Q: What does r²SCAN give for CoCuAl5 [Cm]?
A: The volume per atom is 13.9 Å³/atom.

Q: What does PBEsol give for CuBiZrS4 [Imma]?
A: The volume per atom is 21.6 Å³/atom.